Computed values

At the DFT (r2SCAN) level, Ti<sub>2</sub>CSi in Pmmn (under 3 GPa pressure) shows a density of states within about 0.2 eV of the Fermi level of 0.346 states/eV per atom.